First-principles data

When a C-on-N substitution in GaAlNP in Pmc2_1, No. 26 (1 in 8) is calculated with WC (remark: doubtful: it includes the strain energy of another functional's geometry), the energy of substitution is 2.68 eV.
We ran HSE06 on MnCo3B2 in Fmm2 (remark: doubtful: it includes the strain energy of another functional's geometry) and found that its enthalpy of formation is -0.17 eV/atom.
When the (1 1 0) surface of TiB in Pnma, No. 62 (4.1 Å film) is calculated with MVS, the workfunction is 3.96 eV.
We ran LDA on a two-dimensional structure of ordered MoS1.5Te0.5 in C2/m, No. 12 (2 layers) and found that its ionization energy is 6.01 eV.
We ran LDA on VRhMn2Se8 in P-1 and found that its net spin moment is 0.53 Bohr magnetons per atom.
When the (11-20) surface of Zr2NiP2 in P6_3/mmc, No. 194 (3.7 Å film) is calculated with r²SCAN, the calculated VBM–CBM gap is 0.00 eV.
We ran r²SCAN on neutral antisite Pt on the La sublattice in ordered LaPt2Ga1.5Al0.5 in P-4m2, No. 115 (30-atom cell, from the pure elements) and found that its ΔEf is 3.40 eV.
We ran LDA on an Al-on-Sn substitution (site 1 of 5) in ordered Sn0.3125Ge0.3125Si0.375 in P1, No. 1 (1 in 10) and found that its calculated HOMO-LUMO energy gap ΔEHL is 0.000 eV.
We ran PBEsol on the (110) surface of MgCN2 in I-42d (15.8 Å film) (remark: doubtful: the cells may differ in a second way, such as a distortion that only some of them made, so their differences needn't come from the stated change) and found that its E_vac − E_CBM is 2.29 eV.
When a neutral missing Sc atom (13-fold site) in Sc8Se in P-62m, No. 189 (27-atom cell) is calculated with r²SCAN, the mean outward relaxation of the nearest neighbours around the defect is -0.011 Å and the maximum atomic displacement in the host lattice is 0.198 Å.
We ran PBEsol on Ge6SSe4Te in P1 and found that its a is 3.938 Å, its cell length b is 6.815 Å and its lattice constant c is 10.71 Å.
We ran SevenNet-0 (machine-learned potential) on Mg5Zn3O8 in Pm and found that its formation energy referenced to the R3m phases of ZnO and MgO is -9.746 meV atom⁻¹.
We ran PBEsol on the (100) surface of FeIr2Ni in I-4m2 (3.6 Å film) and found that its net spin moment is 0.97 Bohr magnetons per atom.
When the (1 0 0) surface of ZrMoSi in Pnma, No. 62 (10.4 Å film) is calculated with BLYP, the electronic density of states near the Fermi level (within about 0.2 eV) is 0.699 states/eV per atom.
We ran PBEsol on ScHf2Zr4 in R-3m, No. 166 and found that its electronic density of states near the Fermi level (within about 0.2 eV) is 1.097 states/eV per atom.
When Sc3InS in Pm-3m, No. 221 is calculated with EV93, the electronic density of states near the Fermi level (within about 0.4 eV) is 0.620 states/eV per atom.